Simulation summary

When a sheet of RhMn3Te8 (R-3m) (1 layer) is calculated with rVV10, the mean density of states in a window of roughly ±0.2 eV centred on EF is 0.339 states/eV per atom and the maximum atom-resolved spin moment is 2.960 μ_B.
When ordered Na2.5Li0.5As (C2/m) is calculated with PBEsol, the mean density of states in a window of roughly ±0.4 eV centred on EF is 0.171 states/eV per atom.
When platinum nickel silicide (PtNi3Si5) (P3m1) is calculated with PBEsol, the mean density of states in a window of roughly ±0.4 eV centred on EF is 0.296 states/eV per atom.
When magnesium hafnium oxide (MgHf2O5) (Cmcm) is calculated with HSE06@PBE, the calculated Eg is 6.55 eV.
When a neutral Ti-on-Mo antisite in MoTi5C4Si2 (P3m1) (48-atom supercell, referenced to the pure elements) is calculated with SevenNet-l3i5 (machine-learned potential), the formation energy E_f is -1.57 eV.
When the (100) surface of Ti3TaW4 (Cmm2) (6.3 Å film) is calculated with optB88-vdW, the calculated Eg is 0.00 eV.
We ran HSE06 on ilmenite-type VCuO3 (R-3) and found that its calculated maximum bandgap in the neighbourhood of the Fermi energy is 1.459 eV and its calculated highest occupied to lowest unoccupied eigenvalue gap is 1.459 eV.
We ran HISS+SOC on Bi substituting for Sb (next to 4 Ga) in Ga5AlAs4Sb2 (P3m1) (1 in 8) and found that its calculated highest occupied to lowest unoccupied eigenvalue gap is 0.046 eV.
When Ca2ScOsO6 (P21/c) is calculated with HSE06 (remark: not the ground state), the formation enthalpy is -2.61 eV/atom.
When AuPdCo2La4C2 (I4/mmm) is calculated with r2SCAN, the volume is 20.7 Å³/atom.
We ran MS1 on the (11-20) surface of PbSnSSe (R3m) (10.5 Å film) (remark: doubtful: it includes the strain energy of another functional's geometry) and found that its surface energy γ is 0.31 J m⁻².
We ran r²SCAN+D4 on InGaAl3P5 (Imm2) and found that its volume is 21.2 Å³/atom.
When the (010) ordered InAs0.4Sb0.6 surface (Cm) (9.0 Å thick layer) is calculated with LDA, the ionization potential (IP) is 4.90 eV.
We ran r²SCAN+D4 on a neutral Zn monovacancy in Zn2AcPN4 (I-42m) (32-atom supercell, referenced to the pure elements) and found that its formation energy E_f is 2.77 eV.
When the (100) orthorhombic NaBF4 surface (3.4 Å thick layer) is calculated with HSE06@PBE, the calculated Eg is 9.76 eV.
When the (010) intermetallic Ti4Mo surface (P21/m) (8.7 Å thick layer) is calculated with HISS (remark: doubtful: it includes the strain energy of another functional's geometry), the surface energy γ is 2.19 J m⁻².